Calculated properties

r²SCAN run on a-InGaZnO4 model prepared by cooling at 3 K/ps, Zn atom (bonded to 4 O at 1.94 to 2.08 Å), defect-free, quenched sample 7 (remark: such values missed their lab check; a learned potential made the glass) finished: ⁶⁷Zn NMR quadrupolar coupling parameter C_Q = 22.8 MHz, η (EFG) = 0.12